First-principles data

Q: What does HSE06 with spin-orbit coupling where it matters, at 300 K give for Be₂ZnS₃ in Fdd2?
A: The hole density-of-states effective mass (HSE06) is 1.12 mₑ.

Q: What does HSE06 hybrid DFT give for Nb₂AsS₁₀ in P2₁2₁2?
A: The hole density-of-states effective mass (HSE06) is 5.82 mₑ, the valence-band N_v*K* at the HSE06 level is 2.8, the HSE06 hole effective mass along the lightest direction is 1.52 mₑ, the smallest HSE06-calculated vertical energy distance from the hole band to the next band near the VB edge is 0.00 eV, the assured valence-band Fermi surface complexity factor N_v*K* from HSE06 is 2.7 and the assured hole density-of-states effective mass (HSE06) is 4.61 mₑ.

Task: estimate the HSE06 with spin-orbit coupling where it matters, at 300 K result for Ga₃CuP₂Se₂ in P-4m2.
Answer: hole density-of-states effective mass (HSE06) 0.64 mₑ

Q: What does HSE06 with spin-orbit coupling where it matters, at 300 K give for beta-Mg₂P₂O₇ in C2/m?
A: The hole density-of-states effective mass (HSE06) is 2.96 mₑ.

Q: What does HSE06 with spin-orbit coupling where it matters, at 300 K give for AgGaTe2 in I-42d?
A: The hole density-of-states effective mass (HSE06) is 0.34 mₑ and the n-type DOS effective mass m_d* at the HSE06 level is 0.10 mₑ.

Q: What does HSE06 with spin-orbit coupling where it matters, at 300 K give for UCa₂O₅ in P2₁/c?
A: The hole density-of-states effective mass (HSE06) is 8.48 mₑ.

Q: What does HSE06 with spin-orbit coupling where it matters, at 300 K give for ZrAg₂Sr₂S₅ in C2/m?
A: The hole density-of-states effective mass (HSE06) is 0.71 mₑ.

Task: estimate the HSE06 with spin-orbit coupling where it matters, at 300 K result for InAuMgSe₃ in Cm.
Answer: hole density-of-states effective mass (HSE06) 1.97 mₑ